DFT results

We ran GGA-PBE on the (100) face of LaSbTe (P4/nmm) (4.4-Å-thick slab) and found that its surface energy σ is 0.5 J/m^2.
When the (100) surface of MnP-type NiSi (Pnma) (5.1 Å film) is calculated with GGA-PBEsol, the electron work function is 4.9 eV. Experiment gives NiSi (Pnma) a work function of 4.84 eV (approximate value).
We ran PBE+D4 on the (110) face of InP (10.4-Å-thick slab) (remark: doubtful: it includes the strain energy of another functional's geometry) and found that its surface energy σ is 0.8 J/m^2. Experiment gives it a surface energy of 0.86 J/m² ((110) face, fracture surface energy).
We ran GGA-PBEsol on ordered ScIn₀.₅Ga₀.₅O₃ (R3) (remark: doubtful) and found that its hole effective mass mh* harmonically averaged over directions is 2.253 m0.
We ran PET-OMat-S (machine-learned potential) on a cobalt substitutional on platinum (Co_Pt) in ordered TiPtSi₀.₅Ge₀.₅ (P-4m2) (sublattice concentration 1/8) and found that its substitutional energy is 0.7 eV.
When the (11-20) surface of Al2PAs (R3m) (7.9 Å film) is calculated with r²SCAN (remark: doubtful: it includes the strain energy of another functional's geometry), the surface energy σ is 0.9 J/m^2.
We ran GGA-PBEsol on the (001) face of PdSi (Pmmn) (15.0-Å-thick slab) and found that its DOS near EF (about ±0.2 eV) is 0.176 states/eV per atom.
We ran BLYP on the (11-20) face of ordered Ga₀.₅Al₀.₅As (R3m) (4.0-Å-thick slab) and found that its conduction band minimum below the vacuum level is 3.2 eV.